Computed values

crystal	space group	system	lab value	functional	remark	result
Ir5Pt	Cmmm	(100) surface, t_film = 7.7 Å	-	DFT (PBEsol)	doubtful	density of states N(E) averaged over approximately EF ± 0.2 eV 1.371 states/eV per atom
CaAgTaS4	Cmcm	Na substituting for Ca, 1 in 4	-	DFT (PBEsol)	-	calculated largest gap near EF 1.766 eV; calculated energy gap between occupied and unoccupied states 0.000 eV
CsCl-type ScAu	-	(110) surface, t_film = 19.0 Å	bulk ScAu (CsCl type, Pm-3m): band gap 0 eV (a metal, no gap)	r2SCAN meta-GGA	-	calculated energy gap 0.00 eV
Ta3Si5C8	P3m1	-	-	DFT (PBEsol)	-	density of states N(E) averaged over approximately EF ± 0.4 eV 0.312 states/eV per atom
GaAl2BN4	I-4	-	-	DFT (PBEsol)	-	shear sound speed (polycrystalline) 5.836 km/s; ΘD (elastic) 913.9 K
Hf8C2N3	C2/m	neutral hafnium vacancy (next to 2 C and 2 N), 26-atom host supercell	-	r2SCAN meta-GGA	-	density of states N(E) averaged over approximately EF ± 0.4 eV 0.435 states/eV per atom
Sc2InAlN4	P4mm	-	-	DFT (PBEsol)	-	formation energy -1.21 eV/atom
HfSn4S9Se	Cm	nanosheet, 1L nanosheet	-	rVV10	-	harmonic average of the effective mass of holes over crystal directions 0.300 m0
CuCd2GaS4	Cm	(010) surface, t_film = 7.8 Å	-	HSE03	-	calculated minimum direct band gap 1.970 eV
Ga2PBi	I-42d	(110) surface, t_film = 4.2 Å	-	HSE06 hybrid DFT	-	calculated energy gap 1.90 eV
W3NbMo2Pt2	I212121	-	-	r2SCAN meta-GGA	doubtful: it includes the strain energy of another functional's geometry	excess enthalpy over a mechanical mixture of P-4m2 W3Mo3Pt2 and P-4m2 W3Nb3Pt2 -0.648 meV/atom
In3Ga3Al2P8	Pmm2	neutral aluminum vacancy (site 1 of 2), 64-atom supercell, elemental reference states	-	PET-MAD-S 1.6 (machine-learned potential)	-	defect formation enthalpy ΔHf 4.70 eV